DFT results

orthorhombic tantalum tungsten selenide (TaWSe<sub>4</sub>) (Pmma), 2D sheet, 1 layer / HISS / workfunction: 5.61 eV
rhombohedral ThOI<sub>2</sub> (R3m), point defect La<sub>Th</sub>, 1 in 7 / HSE06+D3(BJ) / computed occupied-unoccupied gap: 0.000 eV
Rh3Ga2Al2 (R-3m), Sn substituting for Al, 1 in 8 / DFT-PBEsol / DOS within ~0.4 eV of E<sub>F</sub>: 0.403 states/eV per atom
orthorhombic Co<sub>4</sub>Zr<sub>3</sub>Ge<sub>2</sub>Si<sub>2</sub> (Immm), point defect V<sub>Zr</sub><sup>0</sup> (12-fold site), 33-atom cell, from the pure elements / DFT (LDA) (remark: doubtful: it includes the strain energy of another functional's geometry) / formation energy: 4.76 eV
(100)-oriented orthorhombic ordered InP<sub>0.25</sub>As<sub>0.75</sub> surface (Pmn2<sub>1</sub>), 6.4 Å film / DFT-HSE06 / electron affinity: 4.29 eV
Y5Bi4Se (I4/m), (100) surface, 14.5 Å film / DFT-HSE06 (remark: doubtful: it includes the strain energy of another functional's geometry) / specific surface energy: 0.72 J m⁻²
MgSc2In (P4/mmm), Cd substituting for In, 1 in 8 / DFT-HSE06 / DOS within ~0.4 eV of E<sub>F</sub>: 0.552 states/eV per atom
trigonal cesium mercury bismuth fluoride (CsHgBiF<sub>6</sub>) (P312), (11-20) slab, 12.5 Å film / PET-MAD-S 1.6 (machine-learned potential) / specific surface energy: 0.17 J m⁻²